Calculated properties

According to r2SCAN+U, PtCu3O6 [P1] has a d_NN(Cu–O) of 1.91 Å and a d_NN(Pt–O) of 1.98 Å.

At the r2SCAN level, PtPdGe [P63mc] shows a d_NN(Pt–Ge) of 2.48 Å and a d_NN(Pd–Ge) of 2.55 Å.

At the r2SCAN level, PuLiClF4 [C2/m] shows a d_NN(Li–F) of 1.81 Å, a d_NN(Pu–F) of 2.11 Å and a d_NN(Pu–Cl) of 2.76 Å.

According to r2SCAN, AlAu6Ca [P4/mmm] has a d_NN(Au–Al) of 2.60 Å, a closest Au–Au contact distance of 2.64 Å and a d_NN(Ca–Au) of 3.13 Å.

At the r2SCAN level, Tl2MgCa [Fm-3m] shows a d_NN(Ca–Tl) of 3.23 Å and a d_NN(Mg–Tl) of 3.23 Å.

According to r2SCAN+rVV10, Cd2PbCs2S4 [C2/m] has a d_NN(Cd–S) of 2.47 Å, a d_NN(Pb–S) of 2.98 Å and a d_NN(Cs–S) of 3.54 Å.

According to r2SCAN, AuCsC2 [P4/mmm] has a closest C–C contact distance of 1.24 Å, a d_NN(Au–C) of 1.98 Å and a d_NN(Cs–C) of 3.44 Å.

According to r2SCAN, Ca3Mg7Zn4 [C2/m] has a d_NN(Mg–Zn) of 2.79 Å and a d_NN(Ca–Zn) of 3.15 Å.

According to r2SCAN+rVV10, Ca2MgBiSb [Cmc21] has a d_NN(Mg–Bi) of 2.84 Å, a d_NN(Mg–Sb) of 2.89 Å and a d_NN(Ca–Bi) of 3.20 Å.

At the r2SCAN+rVV10 level, PtSr8N4 [R-3m] shows a d_NN(Sr–N) of 2.57 Å and a d_NN(Sr–Pt) of 3.05 Å.

At the r2SCAN+U level, UGd3O7 [P-1] shows a d_NN(U–O) of 2.04 Å and a d_NN(Gd–O) of 2.24 Å.

According to r2SCAN, GaRh5Mg2B2 [P4/mbm] has a d_NN(Rh–B) of 2.14 Å, a d_NN(Rh–Ga) of 2.57 Å and a d_NN(Mg–B) of 2.61 Å.